* VPd14Ag [P4/mmm]: r2SCAN+SOC orbital moment of V for a-axis magnetisation 0.022 μB